First-principles data

crystal & symmetry & case & functional & remark & result & expt. \\
\hline
Ba2ScNbO6 & P4/mmm, No. 123 & P4/mmm ordering, 33% unlike pairs & DFT-PBE & doubtful: it includes the strain energy of another functional's geometry & relative energy vs. Fm-3m ordering 50.64 meV/atom & - \\
MnFe2Ni3 & P2/m & - & PW91 & doubtful: it includes the strain energy of another functional's geometry & formation energy from the elements -0.03 eV/atom & - \\
MgTiO3 & R-3 & on the lattice of MgSnO3 & DFT (r2SCAN) & - & low-frequency dielectric constant 25.1 & unstrained MgTiO3 (R-3): static permittivity = 16 \\
HfSiC2 & R3m, No. 160 & - & DFT-PBEsol & - & unit-cell edge length a 3.281 Å; unit-cell parameter c 16.68 Å; ρ 7.384 g/cm³; average nearest-neighbour interatomic distance 1.964 Å & - \\
InAl2P3 & P3m1, No. 156 & - & hybrid DFT (HSE06) & - & computed Eg 1.95 eV & - \\
BiSbSe3 & - & 2D sheet, biaxial strain ε∥ = +4.8% & PET-MAD-S 1.6+D3(BJ) (machine-learned potential) & - & E(ε) − E(0) 29.18 meV/atom; mean in-plane 2D stress (positive = tensile) 3.118 N/m & - \\
α-SnSe & - & +2.25% uniaxial deformation along [010] & DFT (r2SCAN) & - & CBM effective mass 0.22 mₑ & - \\
In4Au3P7 & R3m & - & DFT-PBE & - & formation energy from the elements 0.02 eV/atom & - \\
GeSi2 & Cm, No. 8 & - & DFT-PBE & - & computed minimum vertical band gap 0.656 eV & - \\
TiNb2N3 & C2/m & -1.2% biaxial strain in the (001) plane & DFT-PBE & - & longest Ti bond length in the first coordination shell 2.131 Å; εzz (z normal to the (001) plane) 1.198 % & - \\
Cd2ZnCl6 & C2/m, No. 12 & - & PBE0@PBE & - & computed minimum vertical band gap 5.867 eV & - \\
IrMn & P4/mmm, No. 123 & - & DFT-PBE & - & density of states N(E) averaged over approximately EF ± 0.4 eV 0.980 states/eV per atom; largest atomic spin magnetic moment 2.133 Bohr magnetons & - \\